Computed values

AsO3Sb [#14], ultrathin sheet, 2 ML by HISS -> computed smallest direct gap 5.532 eV
HgZn2Te3 [Imm2], (010) surface, 6.6 Å film by LDA -> computed smallest direct gap 1.473 eV
As5Ga6P [#8], (010) facet, 17.9 Å thick film by HSE06@PBE -> computed smallest direct gap 1.715 eV
PtSe2 [R-3m], sheet, 3 layers by MS-PBEl -> computed smallest direct gap 1.258 eV
BiLaO4, (001) slab, ~10 Å thick, indexed on the ordered crystal's axes by HSE06 -> computed smallest direct gap 2.002 eV
Al4GaPSb4 [#44], (100) facet, 6.4 Å thick film by HISS -> computed smallest direct gap 1.035 eV
CsRbS4Sb2 [#5] by HSE06 -> computed smallest direct gap 2.648 eV
CaHfO3 (calcium hafnate) [#148], (11-20) facet, 8.3 Å thick film by HISS -> computed smallest direct gap 6.032 eV